{"compound": "Hf4N3", "space_group": "I4/mmm, #139", "method": "linear response in r²SCAN", "λe-ph": 0.77}
{"compound": "MgZr4N5", "space_group": "I4/m, #87", "method": "linear response in r²SCAN", "λe-ph": 0.51}
{"compound": "NbZn2Ga", "space_group": "P4/mmm, #123", "method": "linear response in r²SCAN", "λe-ph": 0.14}
{"compound": "half-Heusler MgPdSb", "space_group": "F-43m", "method": "linear response in r²SCAN", "λe-ph": 0.35}